Computed values

NiTi$_{2}$Zr in P4/mmm, #123 by HSE => elastic stiffness constant C$_{13}$ 94.48 GPa, elastic stiffness constant C$_{33}$ 173.6 GPa, elastic stiffness constant C$_{44}$ 60.34 GPa, Poisson's ratio (Voigt–Reuss–Hill average) 0.304, polycrystalline longitudinal sound velocity 5.773 km/s, polycrystalline transverse sound velocity 3.063 km/s